Computed values

hybrid DFT (HSE06) predicts that Sr_Ga in luzonite Ga0.75Al0.25As (an ordered alloy) (remark: a lower state may be missing; not checked against measurements) has a 0–0 transition energy for electron capture starting from charge state 0 of 1.23 eV, a d_FC (electron capture, initial charge state 0) of 0.10 eV, a PL band maximum ħω_max for radiative capture of a CBM electron in charge state 0 of 1.12 eV and an emission linewidth at 300 K for electron capture by the 0 charge state of 0.17 eV.
hybrid DFT (HSE06) gives Ba_Ge in argutite (germanium dioxide) a ZPL energy for hole capture by the -2 charge state of 1.96 eV, a Franck–Condon shift for hole capture at charge -2 of 0.92 eV, a mean phonon energy of the q → q + 1 hole-capture transition with q = -2 of 57 meV, a lower limit of the Huang-Rhys parameter for hole capture at q = -2 of 16.0, a ΔE_b (classical, nonradiative hole capture, q = -2) of 0.29 eV and a photoluminescence peak energy for radiative recombination of a valence-band hole with the defect in charge state -2 of 1.04 eV.
hybrid DFT (HSE06) gives Ir_Ga in CuAu-ordered Ga0.5Al0.5As (an ordered alloy) a ZPL energy for hole capture by the -1 charge state of 1.00 eV, a Franck–Condon shift for hole capture at charge -1 of 0.15 eV, a mean phonon energy of the q → q + 1 hole-capture transition with q = -1 of 31 meV, a lower limit of the Huang-Rhys parameter for hole capture at q = -1 of 4.9, a ΔE_b (classical, nonradiative hole capture, q = -1) of 1.20 eV and a photoluminescence peak energy for radiative recombination of a valence-band hole with the defect in charge state -1 of 0.85 eV.
r2SCAN+rVV10 with HSE06 band edges predicts that Zr_Cd in sphalerite-type cadmium telluride has a ZPL energy for hole capture by the +1 charge state of 0.89 eV, a Franck–Condon shift for hole capture at charge +1 of 0.25 eV, a mean phonon energy of the q → q + 1 hole-capture transition with q = +1 of 17 meV, a lower limit of the Huang-Rhys parameter for hole capture at q = +1 of 14.9, a ΔE_b (classical, nonradiative hole capture, q = +1) of 0.41 eV and a full width at half maximum of the emission band at 300 K for hole capture at charge +1 of 0.27 eV.
hybrid DFT (HSE06) predicts that interstitial N in MgZnSe2 [P-4m2] (an ordered alloy) (remark: a lower state may be missing; this method missed its lab check on levels) has a ZPL energy for hole capture by the -1 charge state of 1.53 eV, a Franck–Condon shift for hole capture at charge -1 of 0.69 eV, a photoluminescence peak energy for radiative recombination of a valence-band hole with the defect in charge state -1 of 0.85 eV and a full width at half maximum of the emission band at 300 K for hole capture at charge -1 of 0.49 eV.
DD-RSH-CAM predicts that Sr on Zn's site in zinc-blende ZnS [F-43m] (remark: not converged with the cell's size) has a 0–0 transition energy for electron capture starting from charge state +1 of 3.48 eV, a d_FC (electron capture, initial charge state +1) of 0.75 eV, a ⟨ħω⟩ (e⁻ capture, initial q = +1) of 25 meV, a classical barrier for nonradiative electron capture in the +1 charge state of 2.49 eV, a PL band maximum ħω_max for radiative capture of a CBM electron in charge state +1 of 2.73 eV and an emission linewidth at 300 K for electron capture by the +1 charge state of 0.48 eV.
hybrid DFT (HSE06) predicts that Be_Mo in 2H-molybdenum ditelluride [P6_3/mmc] (remark: not converged with the cell's size) has a 0–0 transition energy for electron capture starting from charge state 0 of 0.72 eV, a d_FC (electron capture, initial charge state 0) of 0.04 eV, a PL band maximum ħω_max for radiative capture of a CBM electron in charge state 0 of 0.68 eV and an emission linewidth at 300 K for electron capture by the 0 charge state of 0.10 eV.
DD-RSH-CAM gives Pd_i in orthorhombic AsGeSe [Pnna] (remark: a lower state may be missing; this method missed its lab check on levels) a 0–0 transition energy for electron capture starting from charge state +1 of 1.51 eV, a d_FC (electron capture, initial charge state +1) of 0.34 eV, a ⟨ħω⟩ (e⁻ capture, initial q = +1) of 12 meV, a classical barrier for nonradiative electron capture in the +1 charge state of 0.99 eV, a PL band maximum ħω_max for radiative capture of a CBM electron in charge state +1 of 1.17 eV and an emission linewidth at 300 K for electron capture by the +1 charge state of 0.32 eV.
hybrid DFT (HSE06) gives Fe_Sc in cubic scandium oxide [Ia-3] (on the 8a site with 6 O neighbours at a mean 2.12 Å) (remark: this method missed its lab check on levels) a ZPL energy for hole capture by the -1 charge state of 3.44 eV, a Franck–Condon shift for hole capture at charge -1 of 1.14 eV, a mean phonon energy of the q → q + 1 hole-capture transition with q = -1 of 67 meV, a lower limit of the Huang-Rhys parameter for hole capture at q = -1 of 16.9, a ΔE_b (classical, nonradiative hole capture, q = -1) of 1.17 eV and a photoluminescence peak energy for radiative recombination of a valence-band hole with the defect in charge state -1 of 2.31 eV.
DD-RSH-CAM predicts that Sn_Se in triclinic ordered GeSe0.75S0.25 [P-1] (an ordered alloy, on the 2i site with 3 Ge neighbours at a mean 2.57 Å) (remark: a charge may not be stable; a lower state may be missing) has a ZPL energy for hole capture by the -1 charge state of 0.82 eV, a Franck–Condon shift for hole capture at charge -1 of 0.19 eV, a mean phonon energy of the q → q + 1 hole-capture transition with q = -1 of 16 meV, a lower limit of the Huang-Rhys parameter for hole capture at q = -1 of 11.7, a ΔE_b (classical, nonradiative hole capture, q = -1) of 0.52 eV and a photoluminescence peak energy for radiative recombination of a valence-band hole with the defect in charge state -1 of 0.63 eV.
DD-RSH-CAM predicts that Er on Y's site in YAl3N4 [Cm] (an ordered alloy) has a 0–0 transition energy for electron capture starting from charge state +1 of 3.13 eV, a d_FC (electron capture, initial charge state +1) of 0.98 eV, a ⟨ħω⟩ (e⁻ capture, initial q = +1) of 60 meV, a classical barrier for nonradiative electron capture in the +1 charge state of 1.18 eV, a PL band maximum ħω_max for radiative capture of a CBM electron in charge state +1 of 2.15 eV and an emission linewidth at 300 K for electron capture by the +1 charge state of 0.63 eV.
DD-RSH-CAM predicts that Rh_Y in YAG (YAG) [Ia-3d] has a 0–0 transition energy for electron capture starting from charge state 0 of 4.65 eV, a d_FC (electron capture, initial charge state 0) of 1.57 eV, a ⟨ħω⟩ (e⁻ capture, initial q = 0) of 70 meV, a Huang–Rhys factor (lower bound) for electron capture in the 0 charge state of 22.6, a classical barrier for nonradiative electron capture in the 0 charge state of 1.51 eV and a PL band maximum ħω_max for radiative capture of a CBM electron in charge state 0 of 3.08 eV.